Computed values

O vacancy near the SiO2/Si0.5Ge0.5(001) interface, Si0.5Ge0.5 coherently strained to Si, 0.9 Å into the Si0.5Ge0.5 from interface 1, total charge 0, reaction: Si-Si + H2O → Si-OH + H-Si
functional: HISS + transition-state theory with a kT/h prefactor
remark: one path at one site in one model; the bonds that change differ from those named; not checked against measurements
log10 of the zero-point-corrected reverse rate per second (at 125 °C): -8.5
log10 of the zero-point-corrected reverse rate per second (at 400 °C): 0.5

amorphous Ga-Zn oxide (Ga:Zn = 2:1), O atom (neighbours Ga at 1.91 Å (which has 4 O), Zn at 1.96 Å (4 O), Zn at 1.99 Å (4 O), Ga at 2.06 Å (4 O); 2.86 Å from the defect) at interstitial H (charge -1; as H on metal; nearest metals Ga at 1.6 Å, Zn at 2.1 Å, Ga at 2.3 Å, Ga at 2.9 Å and Ga at 3.1 Å)
functional: LAK on r²SCAN geometries
remark: such values missed their lab check; a learned potential made the glass; usually not the lowest form at this charge; includes a lasting rearrangement of the glass
quadrupole coupling C_Q of ¹⁷O: 2.59 MHz
field-gradient asymmetry η: 0.32

CCCHO(a) → CCCO(a) + H(a) on the Rh(100) facet
functional: r²SCAN+rVV10//rev-vdW-DF2
remark: the same calculation in rev-vdW-DF2 missed its lab check
activation barrier from the adsorbed reactant: 1.11 eV

complex of one oxygen vacancy and 2 hydrogen atoms near the interface of Al2O3 on GaN(0001), 0.8 Å into amorphous Al2O3 from interface 1 (Ga face, (0001), of GaN)
functional: TASK
remark: one site in one model; one charge is only metastable; the passivant doesn't stay bonded at the defect; a nearby site is lower; a lower state of another sort isn't counted; the same calculation in HSE06 missed its lab check
transition level above valence band of GaN (+4/+2): -0.04 eV

Co (space group P63/mmc), free-standing 0.79 nm thick (0001) film, 4 atomic layers, with 9.6 Cl atoms/nm² adsorbed in an ordered layer on the top face
functional: RPBE on rescaled PBEsol geometries
remark: not checked against measurements; the adsorbed atoms are so close that they probably repel and overlap
adsorption energy per Cl atom (against ½ Cl2, negative if bound, without zero-point energy): -0.66 eV

ZrSiO4 (zirconium orthosilicate) (space group I41/amd), Zn at the Si position, under the most favourable growth conditions for the dopant, Δμ_Zn = -2.18 eV and Δμ_Si = -7.11 eV relative to the elemental phases
functional: r²SCAN with HSE06 band edges + a polaron self-interaction correction
remark: not checked against measurements
formation energy with Fermi level at valence band top (charge -1): 5.83 eV

OH-terminated α-cristobalite SiO2(101) with 4.9 single Si-OH groups per nm², band of the bend of CH bonded to two C and Hf (the 2nd highest in wavenumber of 6 such; 2 modes per cell) at the reacting site after the step O-H* + HfCp2Me2 → O-Hf(C5H5)2Me* + CH4, slab model with a cell area of 1.6 nm²
functional: PBEsol
remark: not checked against measurements; the product may have lower forms
infrared intensity (per cell, field normal to the surface): 0.5 km/mol

reaction MoO2(acac)2(g) + 6 SiH(CH3)3(g) → Mo(s) + 5 Si(CH3)3(OH)(g) + 3 CHCCCH(g) + SiO(g) + 7 H2(g) + CH4(g), acac: acetylacetonate
functional: CCSD(T) with measured sublimation enthalpies
reaction enthalpy at 298 K: 9.50 eV